Calculated properties

decomposition of chemisorbed or physisorbed CH3CHCH2N(CH3)CH3 to surface-bound CH3N(CH3)CH2CHCH2 and H on Ni/Si-terminated NiSi(111) by harmonic transition-state theory on optB88-vdW//rev-vdW-DF2 (remark: the same calculation in rev-vdW-DF2 missed its lab check on barriers) => log10(k1/s⁻¹), forward step, T = 200 °C -3.5, log10(k1/s⁻¹), forward step, T = 300 °C -0.6, log10(k1/s⁻¹), forward step, T = 400 °C 1.5, log₁₀(k_−1/s⁻¹), reverse step, per site with θ = 1 for each reacting adsorbate, T = 300 °C -1.6
Si-O cleavage by aqueous HF/CH3COOH in a Si(OH)F2-OSiH3 cluster representing SiO2, 3 further explicit waters, etchant at 1 mol/L, its parts already together, associative path by r2SCAN-D4/SMD//B3LYP-D4 (remark: this method missed its lab check; the change with temperature is unreliable) => per-bond log10 TST rate (rate in s⁻¹) for 1 M preassociated etchant at T = 80 °C 7.2
HfSiO4 on Si(001), Si atom (bonded to 4 O at 1.58 to 1.70 Å; 3.2 Å into the amorphous HfSiO4 from the interface) in a stack by PBEsol ΔSCF on HSE06 geometries (remark: atoms' shifts narrowly missed their lab check; one small model of the interface; the frozen core made Si's shifts 12% too large in test molecules; includes this model's interface dipole) => Si 2p binding energy shift relative to the average inside the Si layer 3.28 eV, Si 2p binding energy shift without final-state screening, measured from the average line inside the silicon 1.49 eV, core-hole screening contribution to the Si 2p shift with respect to the average line inside the elemental silicon 1.79 eV
isolated Ti⁰–Ag⁰ atom pair, lowest electronic state found, relative to the separate atoms by scalar-relativistic ωB97M-V (remark: not checked against measurements) => interatomic potential energy U(r) at r = 0.6 Å 994.0 eV, interatomic potential energy U(r) at r = 0.7 Å 558.7 eV, interatomic potential energy U(r) at r = 0.8 Å 326.2 eV, interatomic potential energy U(r) at r = 0.9 Å 199.2 eV, interatomic potential energy U(r) at r = 1 Å 125.8 eV, interatomic potential energy U(r) at r = 1.1 Å 80.99 eV
the reaction CH3CHCHC* → CH2CHCHC* + H* on Ru(0001) by harmonic transition-state theory on r2SCAN+rVV10//rev-vdW-DF2 (remark: the same calculation in rev-vdW-DF2 missed its lab check on barriers) => log10(k1/s⁻¹), forward step, T = 200 °C 9.5, log10(k1/s⁻¹), forward step, T = 300 °C 10.0, log10(k1/s⁻¹), forward step, T = 400 °C 10.4, log₁₀(k_−1/s⁻¹), reverse step, per site with θ = 1 for each reacting adsorbate, T = 300 °C 5.5
gaseous FeF2(CO)4, name: tetracarbonyldifluoroiron by ωB97X-D3(BJ) (remark: a ground state's spin is unsure) => E_ZPE 1.042 eV
2H-WS2:N (P63/mmc, [N] = 5.7×10²⁰ cm⁻³, 1.56% of S sites), bulk layered crystal, periodic array of neutral dopants, at the undoped r2SCAN+rVV10 lattice, no spin-orbit coupling by LAK on r2SCAN+rVV10 geometries (remark: not checked against measurements) => dopant-induced energy shift of the lowest-lying state split from the valence-band edge -0.724 eV, spectral weight of the lowest sublevel of the split valence band edge 11 %, doping-induced shift of the second-lowest sublevel of the split valence band edge 0.140 eV, VBM spectral weight (second split component from the bottom) 86 %
gas-phase reaction TiCl3I → TiCl2I + Cl by a collision-limit estimate on CCSD(T)//PBE0-D3(BJ) (remark: not checked against measurements) => log10(k∞,max/s⁻¹) at 200 °C -24.3, log10(k∞,max/s⁻¹) at 300 °C -17.1, log10(k∞,max/s⁻¹) at 400 °C -12.0
bare buckled-dimer Si(100)-p(2×2) + F (13.5 nm⁻²), recoil ejection of SiF3 from the surface, kick along the outward normal to the group SiF3 as a whole, which has 1 Si-Si bond to the surface and whose Si lies 1.24 Å below the highest atom, 1.18 nm² cell at 0 K by PBEsol on r2SCAN geometries (remark: the same calculation in r2SCAN missed its lab check on differences between elements' cohesive energies) => unrelaxed binding energy of SiF3 (cost of removal as a neutral unit, all atoms fixed) 3.03 eV
β-Ga2O3 [C2/m], interstitial N, net spin 1 μB at charge 0 and 0 μB at charge -1, in a metastable form at charge 0 by DD-r2SCAN (remark: such values missed their lab check) => Eem^vert (e⁻ capture, initial q = 0) 0.42 eV, vertical absorption energy for exciting an electron from the defect at charge -1 to the conduction band 3.75 eV
gas-phase reaction Ga(OEt)3 → Ga(OEt)2 + OEt by PBE0-D3(BJ) (remark: not checked against measurements) => ΔH_diss(298 K) of the bond 342.5 kJ mol⁻¹, entropy of reaction, ΔS_rxn (T = 298 K, P = 1 bar) 203 J/(mol K)
polar orthorhombic (Pca21) ZrO2 with Be on 9.38% of the cation sites and compensating vacancies on 4.69% of the O sites, stress-free, one quasi-random Zr29Be3O61 cell, single domain, axis 1 the long one and 3 along the polarization as counted from fluorite by DFT (PBEsol) (remark: not checked against measurements; a more distorted form of the stress-free polar phase is lower) => piezoelectric strain coefficient d33 0.2 pm/V, piezoelectric strain coefficient d31 0.3 pm/V, piezoelectric strain coefficient d32 -1.4 pm/V, piezoelectric strain coefficient d15 1.6 pm/V, piezoelectric strain coefficient d24 10.2 pm/V, film piezoelectric modulus d33,f under substrate clamping, along c -0.15 pm/V
Sc-doped polar orthorhombic HfO2 (Pca2₁) with Sc on 12.5% of cation sites and charge-compensating vacancies on 3.12% of O sites, (111) film at 0% biaxial strain, one quasi-random Hf28Sc4O62 cell by HSE06 on r2SCAN+rVV10 geometries (remark: not checked against measurements) => calculated E_gap (counting any defect levels) 5.41 eV
InGaZnO4 [P2/m], vacancy of In next to interstitial H, Ga and Zn ordered in rows, charge -1, spin 1/2, on the In site with 6 O at a mean 2.19 Å, about Cs symmetry, nucleus: Ga with 5 O at 1.87 to 2.17 Å, 3.7 Å from the atom with the most spin, mean of 2 alike by r2SCAN on HSE06 geometries => CQ(⁶⁹Ga) 9.42 MHz, net unpaired spin inside the atomic Voronoi polyhedron -0.001 electrons
a-InZnO (In:Zn = 5:1), Zn atom (neighbours O at 1.82, 1.91, 1.99 and 2.25 Å; nearest metal Zn at 2.88 Å; 2.77 Å from the defect) at interstitial H (charge +1; as a hydroxyl; nearest metals Zn at 2.6 Å, In at 2.7 Å, Zn at 2.8 Å, In at 2.9 Å and In at 3.2 Å) by LAK ΔSCF on r2SCAN geometries (remark: not checked against measurements; a learned potential made the glass; without the cell's charged background, about 0.2 eV higher per unit of positive charge) => Zn 2p core-level binding energy shift relative to the Zn average in the defect-free film 0.58 eV
gas-phase dissociative ionization e⁻ + tBuOH → CH3C(CH2)(CH3)OH⁺ (rearranged) + H + 2 e⁻, parent molecule: tert-butanol by r2SCAN-D4//ωB97X-D3(BJ) => thermodynamic threshold energy at 0 K 10.01 eV